Simulation summary

## carbon in Fd3̄m, silicon on the carbon site at the undissociated 60° dislocation, Burgers vector 1/2⟨110⟩, line along ⟨110⟩, glide plane (111), core structure: glide set, with a 5/7 ring and its core atoms paired along the line, one defect per 10.1 Å of line
r2SCAN results
remark: this method missed its lab check in Si
binding energy to the dislocation (positive if they attract, charge 0): 4.02 eV

## gas-phase conversion of GeH₄ to GeH₃OOH via protonolysis by H₂O₂ with release of H₂
ωB97X-D3(BJ) results
Ge-H distance (reacting bond in the first reactant): 1.53 Å
Ge-H Mayer bond order (reacting bond in the first reactant): 0.96
Hirshfeld charge on the Ge in the first reactant: 0.24 e
H-O distance (reacting bond in the second reactant): 0.97 Å
H-O Mayer bond order (reacting bond in the second reactant): 0.98

## H-terminated Si(100)-(2×1) (one H per dimer atom), band of the Si-B stretch of BH bonded to B and Si (mixed with the motion of the slab's own bonds; one mode per cell) at the reacting site after the step Si-H* + B2H6 → Si-B2H5* + H2, 1.2 nm² cell
r2SCAN+rVV10 results
remark: the product may have lower forms
mean length of the stretching bonds: 2.015 Å
Cartesian force constant between the bond's two atoms (along the bond): 10.5 eV/Å²
share of the named motion in the band: 52 %

## germanium in Fd3̄m, S dopant on the Ge lattice site at the Shockley partial with 30° between its line and Burgers vector, Burgers vector 1/6⟨112⟩, line along ⟨110⟩, glide plane (111), core structure: glide set, with its core atoms paired along the line, one defect per 16.1 Å of line
r2SCAN results
distance from S to its nearest atom (in the bulk, charge +1): 2.54 Å
Löwdin charge of S (in the bulk, charge +1): -0.09 e
Hirshfeld moment of S (in the bulk, charge +1): 0.06 μB

## N vacancy with added H and F near the interface of Al2O3 on GaN(0001), 1.5 Å into the GaN from interface 1, the Ga face, (0001), of GaN against Al2O3
TASK results
remark: one site in one model; a metastable level in HSE06; its depth differs with its charge; the same calculation in HSE06 missed its lab check
transition level above valence band of GaN (+3/+2): 2.21 eV
transition level above valence band of GaN (+2/+1): 0.69 eV

## a-Ga-Zn-O (cation ratio Ga:Zn = 1:5), Zn atom (with a share of the trapped electrons; neighbours O at 1.99, 2.01 and 2.13 Å; nearest metal Zn at 2.48 Å; 1.72 Å from the defect) at an O vacancy holding one H (charge -1; as H on metal; the missing O was bonded to 4 Zn; nearest metals Zn at 1.6 Å, Zn at 1.7 Å, Zn at 1.7 Å, Zn at 2.2 Å and Zn at 3.5 Å)
r2SCAN results
remark: not checked against measurements; a learned potential made the glass; metals trap two of the electrons, and in HSE06 such forms are almost never as stable as charge +1; without the cell's charged background, about 0.2 eV higher per unit of positive charge; with the core hole its sign may differ
initial-state Zn 1s binding-energy shift (relative to its element's mean in the defect-free film): 0.88 eV
initial-state Zn 1s binding-energy shift (relative to the same atom without the defect): 0.62 eV

## InAlP₂ (space group P-4m2) in which Mg replaces 6.25% of the In atoms (6.8×10²⁰ cm⁻³), ordered alloy, periodic array of neutral dopants, at the undoped r2SCAN lattice, no spin-orbit coupling
TASK on r2SCAN geometries results
remark: the same calculation in HSE06 missed its lab check
optical effective mass of the holes: 0.682 m_e
unscreened plasma energy: 1.17 eV

## monoclinic HfO₂(1̄11) surface, hydroxylated to 2.3 terminal OH nm⁻² and 2.3 bridging OH nm⁻², with 2.3 H₂O nm⁻², reaction O-H* + AlMe2(OiPr) → O-AlMe(OiPr)* + CH4 (first ligand exchange), 1.31 nm² cell
ωB97M-V//r2SCAN+rVV10 results
remark: not checked against measurements; other bonds change too
adsorption energy before reaction (negative if bound): -2.57 eV